Simulation summary

Q: What does optB88-vdW//rev-vdW-DF2 give for the surface reaction CH3OH_ads → CH3O_ads + H_ads on Ru(0001) with 2.9 × 10¹⁴ cm⁻² of preadsorbed PF3 (lateral cell area: 1.02 nm²) (remark: the same calculation in rev-vdW-DF2 missed its lab check on clean surfaces' barriers)?
A: The activation energy (Ea) relative to the adsorbed reactant state is 0.97 eV, the activation barrier for the back reaction starting from separately adsorbed products is 1.45 eV and the transition-state energy relative to that on the clean surface, both referenced to the gas phase is -0.02 eV.

Q: What does optB88-vdW//rev-vdW-DF2 give for adsorbed CH3CC on Al-terminated Ni2Al3(10-11) (remark: the same calculation in rev-vdW-DF2 missed its lab check)?
A: The formation energy relative to CH4(g) and H2(g) is 2.98 eV.

Task: estimate the RPBE result for a lone Pd adatom at a square-microfaceted A step on Rh(111) (remark: the same calculation in r2SCAN+rVV10 missed its lab check on barriers).
Answer: activation energy for adatom hopping on the upper terrace 0.113 eV, hopping activation energy along the base of the step 0.436 eV, barrier for adatom descent by rolling over the step edge, from the upper-edge site 0.460 eV, ES barrier for descent by hopping, E_saddle(step) − E_saddle(terrace) 0.374 eV, step-edge exchange barrier for downward transport, referenced to the adatom at the upper edge 0.745 eV and Ehrlich-Schwoebel (ES) barrier, exchange mechanism, as descent saddle minus terrace saddle 0.659 eV

Task: estimate the ωB97M-V/SMD//B3LYP-D4 result for the aqueous reaction of the HF2⁻ ion with MoO2(OH)-NHMoO2OH (a model cluster for the oxidised surface of molybdenum nitride) that breaks the Mo–N bond (with 3 extra explicit water molecules and 1 M etchant, route where the new group first attaches to the metal) (remark: this method missed its lab check; another path, with a much lower barrier, may be taken instead; the metal has fewer neighbors than in many solids, so may react far more easily than its film; the metal may hold too few waters; ωB97M-V's barriers on metals are below measured ones; forms with a further bridge, which can be much lower, were left out).
Answer: contribution of the gas-phase electronic energy to Δ‡G at T = 25 °C 80.3 kJ/mol, implicit solvation term in ΔG‡ (25 °C) -66.9 kJ/mol, vibrational zero-point term in the activation Gibbs energy at T = 25 °C 4.5 kJ/mol, ΔH_therm contribution to ΔG‡(25 °C) -2.4 kJ/mol and −TΔ‡S (25 °C) 5.4 kJ/mol

Q: What does r²SCAN give for a Zn atom (with a share of the trapped electrons; neighbours O at 1.90, 2.03 and 2.15 Å; nearest metal Ga at 2.41 Å; 1.73 Å from the defect) at an O vacancy (charge 0; the missing O was bonded to 2 In, 1 Ga and 1 Zn; nearest metals Zn at 1.7 Å, Ga at 2.0 Å, In at 2.4 Å, In at 2.6 Å and Ga at 3.2 Å) in amorphous In-Ga-Zn-O (In:Ga:Zn = 4:1:1) (remark: not checked against measurements; a learned potential made the glass; with the core hole its sign may differ)?
A: The initial-state Zn 1s binding energy relative to the average for zinc in the defect-free film is 1.03 eV and the initial-state Zn 1s core-level binding energy shift relative to the same atom in the defect-free structure is 0.53 eV.

Q: What does HSE06 give for the C_O–Ge_Zr complex in monoclinic zirconium(IV) oxide (charge +1, spin 1/2, on the O site with 4 Zr at a mean 2.21 Å, about C1 symmetry, nucleus: Zr with 7 O at 2.02 to 2.33 Å, 3.24 Å from the atom with the most spin) (remark: this charge is never the stable one)?
A: The quadrupolar coupling constant of ⁹¹Zr is -38.2 MHz, the asymmetry parameter of the electric-field-gradient (EFG) tensor is 0.40, the spin-up minus spin-down electron count in the atom's Voronoi cell is 0.009 electrons, the s-projected spin magnetization within the atom's PAW sphere is 0.002 electrons, the net p-electron spin within the atom's projector augmented-wave sphere is 0.001 electrons and the Nd↑ − Nd↓ in the atom's PAW sphere is 0.006 electrons.

Q: What does HSE06 give for one Si atom replacing C in the vicinity of the Al2O3/4H-SiC(0001) interface (C-terminated (000-1) 4H-SiC/Al2O3 interface 2, site 3.2 Å from it on the 4H-SiC side, bonded to 4 Si) (remark: one site in one model; this method missed its lab check)?
A: The effective U for charge state +1 is 0.53 eV, the effective U for charge state 0 is 2.58 eV and the effective U for charge state -1 is -1.09 eV.

Task: estimate the HISS result for In on the As site near the interface of HfO2 on In-terminated InAs(001) (1.1 Å into the InAs from interface 2, the lower cation-terminated (001) face of InAs against HfO2, at a site bonded to 4 In) (remark: one site in one model; includes a wider rearrangement of the stack; its depth differs with its charge; the same calculation in HSE06 missed its lab check).
Answer: effective U for charge state 0 0.39 eV

Q: What does HSE06 give for the point defect Se_N in silicon carbodiimide nitride (Si2CN4) (No. 41) (lattice site of multiplicity 8 and Wyckoff letter b, bonded to 1 C, bond lengths averaging 1.21 Å) (remark: this method missed its lab check on levels)?
A: The ZPL (e⁻ capture at q = +1) is 3.21 eV, the relaxation energy E_rel (electron capture, initial charge +1) is 1.56 eV, the average phonon energy ⟨ħω⟩ for electron trapping at a defect of charge +1 is 103 meV, the lower bound to the Huang-Rhys S factor for electron capture at a centre in charge state +1 is 15.1, the classical electron capture barrier for charge state +1 is 0.44 eV and the free-to-bound emission peak (radiative electron capture, initial q = +1) is 1.65 eV.

Task: estimate the DD-PBE0 on HSE06 geometries result for the Nb_Hf–Sr_Hf complex in monoclinic hafnium(IV) oxide (No. 14) (charge 0, spin 1/2, about C1 symmetry, nucleus: Sr with 7 O at 2.33 to 2.47 Å, part of the defect, 2.37 Å from the atom with the most spin) (remark: this charge is never the stable one; the isotropic part lacks core polarization).
Answer: strontium-87 Fermi-contact hyperfine coupling -16.6 MHz and ⁸⁷Sr anisotropic hyperfine coupling b (A∥ = a + 2b) -5.42 MHz

Task: estimate the BEEF-vdW on rescaled rev-vdW-DF2 geometries result for outward diffusion of F at the Cu(100) surface (1.7 F atoms/nm², from its most stable site 2.15 to 4.3 Å deep to that on the surface) (remark: not checked against measurements; a lower route may have been missed; the saddle leads to a state with a displaced host atom).
Answer: overall energy barrier without zero-point correction 0.03 eV

Task: estimate the LAK on r2SCAN geometries result for a Ga atom (bonded to 5 O; 3.19 Å from the defect) at interstitial H (charge -1; as a hydroxyl; nearest metals Ga at 2.5 Å, Ga at 2.6 Å, In at 2.7 Å, In at 3.2 Å and Ga at 3.2 Å) in a-InGaO (In:Ga = 1:2) (remark: such values missed their lab check; a learned potential made the glass; metals trap two of the electrons, and in HSE06 such forms are almost never as stable as charge +1).
Answer: nuclear quadrupole coupling constant C_Q of ⁷¹Ga 14.5 MHz